Calculated properties

Q: What does DFT (PBEsol) give for neutral nitrogen at an interstitial site in IrSi$_2$ [Fm$\bar{3}$m] (48-atom cell, Si-rich)?
A: The defect formation energy is 0.78 eV.

Task: estimate the PET-OMAD-S (machine-learned potential) result for a neutral carbon vacancy defect (next to 1 Nb, 2 Ta and 3 Ti) in Ti$_2$NbTa$_2$C$_5$ [C2/m] (30-atom cell, from the pure elements).
Answer: defect formation energy 0.64 eV

Task: estimate the SevenNet-l3i5 (machine-learned potential) result for a neutral native nitrogen interstitial in ordered Ga$_{0.25}$Al$_{0.75}$N [P3m1] (under +3% of biaxial strain in the (0001) plane, 32-atom cell, from the pure elements).
Answer: defect formation energy 3.40 eV

Task: estimate the PET-OMat-S (machine-learned potential) result for a neutral titanium vacancy defect (site 1 of 2) in Ti$_4$VCrC$_4$ [C2/m] (30-atom cell, from the pure elements).
Answer: defect formation energy 3.93 eV

Task: estimate the PBEsol+D3(BJ) result for a neutral germanium vacancy defect (next to 3 Ge and 1 Sn) in ordered Sn$_{0.25}$Ge$_{0.75}$ [P6$_3$mc] (32-atom cell, Ge-rich).
Answer: defect formation energy 1.41 eV

Task: estimate the DFT (PBEsol) result for a neutral gold-on-lithium antisite in AuLiZn$_2$ [Fm$\bar{3}$m] (32-atom cell, from the pure elements).
Answer: defect formation energy 0.58 eV

Task: estimate the DFT (PBE) result for neutral oxygen at an interstitial site in ZrWCS [P$\bar{6}$m2] (32-atom cell, from the pure elements) (remark: doubtful: it includes the strain energy of another functional's geometry).
Answer: defect formation energy -0.36 eV

Task: estimate the PET-OMat-S (machine-learned potential) result for a neutral Ga vacancy in AgCuGa2O4 [P-6m2] (32-atom cell, from the pure elements).
Answer: defect formation energy 7.08 eV

Task: estimate the PBE+D3(BJ) result for neutral copper at an interstitial site in α-quartz silica [P3$_1$21] (27-atom cell, Si-rich) (remark: doubtful: it includes the strain energy of another functional's geometry).
Answer: defect formation energy 4.62 eV

Q: What does MACE-MPA-0+D3(BJ) (machine-learned potential) give for a neutral S vacancy (next to 1 Cd and 3 Hg) in Hg3Zn2CdS3Se3 [P31m] (36-atom cell, from the pure elements)?
A: The defect formation energy is 1.64 eV.

Task: estimate the DFT (PBE) result for a neutral platinum vacancy defect (next to 2 S and 4 Se) in a sheet of Pt$_3$SSe$_5$ (27-atom cell, from the pure elements) (remark: doubtful: it includes the strain energy of another functional's geometry).
Answer: defect formation energy 2.84 eV

Task: estimate the DFT (LDA) result for a neutral titanium-on-tantalum antisite in TiTaN$_2$ [P$\bar{3}$m1] (36-atom cell, from the pure elements) (remark: doubtful: it includes the strain energy of another functional's geometry).
Answer: defect formation energy -0.92 eV

Q: What does MACE-MPA-0 (machine-learned potential) give for a neutral oxygen vacancy defect (site 1 of 5) in a sheet of niobium pentoxide (28-atom cell, O-rich)?
A: The defect formation energy is 5.54 eV.

Q: What does DFT (PBEsol) give for a neutral cobalt vacancy defect in LiCoAs [P4/nmm] (24-atom cell, from the pure elements)?
A: The defect formation energy is 1.02 eV.

Task: estimate the optB88-vdW result for neutral hydrogen at an interstitial site in ordered GaAs$_{0.75}$Sb$_{0.25}$ [Amm2] (32-atom cell, from the pure elements) (remark: doubtful: it includes the strain energy of another functional's geometry).
Answer: defect formation energy 1.54 eV

Task: estimate the DFT (PBEsol) result for a neutral germanium vacancy defect in Mg$_2$GeSiO$_6$ [R3] (40-atom cell, from the pure elements).
Answer: defect formation energy 10.76 eV

Q: What does DFT (PBE) give for a neutral cadmium vacancy defect (site 5 of 5) in Mg$_3$Cd$_5$Se$_2$Te$_6$ [R3m] (48-atom cell, from the pure elements) (remark: doubtful: it includes the strain energy of another functional's geometry)?
A: The defect formation energy is 2.78 eV.

Q: What does DFT (PBE) give for a neutral Ga vacancy (site 1 of 3) in Ga7Te10 [R32] (34-atom cell, Te-rich)?
A: The defect formation energy is 1.08 eV.

Task: estimate the DFT (LDA) result for a neutral selenium vacancy defect (site 4 of 7) in GeIn$_3$SbSe$_7$ [P3m1] (36-atom cell, from the pure elements) (remark: doubtful: it includes the strain energy of another functional's geometry).
Answer: defect formation energy 1.69 eV

Q: What does DFT (PBEsol) give for a neutral nitrogen vacancy defect (site 3 of 3) in Ti$_2$CN [Amm2] (24-atom cell, from the pure elements)?
A: The defect formation energy is 3.07 eV.

Task: estimate the MACE-MPA-0 (machine-learned potential) result for a neutral gallium vacancy defect (4-fold site) in Ga$_2$NAs [P3m1] (36-atom cell, from the pure elements).
Answer: defect formation energy 0.97 eV

Q: What does DFT (r2SCAN) give for a neutral lead vacancy defect (site 2 of 2) in Pb$_2$SnTiO$_6$ [R3m] (30-atom cell, from the pure elements) (remark: doubtful: it includes the strain energy of another functional's geometry)?
A: The defect formation energy is 5.59 eV.

Task: estimate the DFT (r2SCAN) result for a neutral tungsten-on-titanium antisite in TiTaWN$_3$ [P3m1] (24-atom cell, from the pure elements).
Answer: defect formation energy 2.63 eV

Task: estimate the DFT (LDA) result for a neutral N interstitial in AlB2-type ZrB2 [P6/mmm] (24-atom cell, B-rich) (remark: doubtful: it includes the strain energy of another functional's geometry).
Answer: defect formation energy 2.37 eV